[r²SCAN] amorphous 2:1:3 indium-gallium-zinc oxide, Zn atom (bonded to 4 O at 1.92 to 2.05 Å), pristine, quenched model 3 (remark: such values missed their lab check; a learned potential made the glass; the sign means little, as η is near 1): C_Q(⁶⁷Zn) = -17.9 MHz, ηQ = 0.92
[HSE06] baddeleyite (O₂Zr), Ti-vacancy pair (Ti_Zr–V_O), charge 0, spin 1, on the O site with 3 Zr at a mean 2.09 Å, about C1 symmetry, nucleus: Ti with 6 O at 2.04 to 2.28 Å, part of the defect and with the most spin (remark: not checked against measurements; the sign means little, as η is near 1): e²qQ/h of ⁴⁷Ti = 39.2 MHz, quadrupolar asymmetry parameter ηQ = 0.97
[r²SCAN] gallium interstitial near the heterointerface of an amorphous Al₂O₃ film on amorphous InGaZn₄O₇, d = 0.2 Å into a-Al₂O₃ (interface 1), coordination 4 O for charge +3 and 3 O + 2 Zn for charge +1 (remark: one site in one model; one charge is only metastable; includes a wider rearrangement of the stack; the defect moves or rebonds away from this site; not converged with the cell's size; its depth differs with its charge; the same calculation in HSE06 missed its lab check): +3/+2 trap level above the valence band edge of amorphous InGaZn₄O₇ = 2.24 eV, +3/+1 trap level above the valence band edge of amorphous InGaZn₄O₇ = 1.66 eV
[r²SCAN] an O vacancy near the interface of Al2SiO5 on GaN(0001), 5.0 Å into the amorphous Al2SiO5 from interface 1, the Ga face, (0001), of GaN against Al2SiO5, total charge 0, reaction: the O vacancy + H2 → 2 H on its cations (remark: one path at one site in one model; may include a change elsewhere in the stack; only H's modes are counted; not checked against measurements): change in forward barrier height due to zero-point energy, for hydrogen = 0.012 eV, ΔE_ZPE‡ (forward, D) = 0.008 eV, zero-point energy correction to the reverse barrier for hydrogen = -0.061 eV, zero-point energy correction to the reverse barrier for deuterium = -0.043 eV, zero-point energy correction to the reaction energy, with hydrogen = 0.073 eV, reaction-energy shift from zero-point motion for ²H = 0.051 eV